Na4UZr3Te8 [R-3m, #166] by r2SCAN+rVV10 -> average atomic basin volume of sodium from Bader analysis 9.8 Å^3, average atomic basin volume of uranium from Bader analysis 23.1 Å^3, average atomic basin volume of zirconium from Bader analysis 16.5 Å^3, average atomic basin volume of tellurium from Bader analysis 43.5 Å^3
Ba5Ag2P [C2/c, #15] by r2SCAN -> average atomic basin volume of barium from Bader analysis 38.9 Å^3, average atomic basin volume of silver from Bader analysis 57.2 Å^3, average atomic basin volume of phosphorus from Bader analysis 43.7 Å^3
Fr2AlF6 [Fm-3m, #225] by r2SCAN -> average atomic basin volume of francium from Bader analysis 39.7 Å^3, average atomic basin volume of aluminum from Bader analysis 3.0 Å^3, average atomic basin volume of fluorine from Bader analysis 16.1 Å^3
URuSi [Pnma, #62] by r2SCAN -> average atomic basin volume of uranium from Bader analysis 19.7 Å^3, average atomic basin volume of ruthenium from Bader analysis 18.5 Å^3, average atomic basin volume of silicon from Bader analysis 14.8 Å^3
K4Ce3InS8 [R-3m, #166] by r2SCAN+rVV10 -> average atomic basin volume of potassium from Bader analysis 21.1 Å^3, average atomic basin volume of cerium from Bader analysis 20.3 Å^3, average atomic basin volume of indium from Bader analysis 16.9 Å^3, average atomic basin volume of sulfur from Bader analysis 33.6 Å^3
CeAgCd2 [Fm-3m] by r2SCAN -> average atomic basin volume of cerium from Bader analysis 22.1 Å^3, average atomic basin volume of silver from Bader analysis 23.8 Å^3, average atomic basin volume of cadmium from Bader analysis 23.8 Å^3
Zr5TiNi6 [C2/m, #12] by r2SCAN -> average atomic basin volume of zirconium from Bader analysis 14.7 Å^3, average atomic basin volume of titanium from Bader analysis 9.7 Å^3, average atomic basin volume of nickel from Bader analysis 18.2 Å^3